Computed values

LDA+U run on copper(II) metasilicate (Pmma, No. 51), Fe-on-Cu substitution (FeCu), 1 out of 8 (remark: not the ground state) finished: total spin moment ms of the cell = 11 μ_B, maximum spin magnetic moment on a single atom = 3.661 μ_B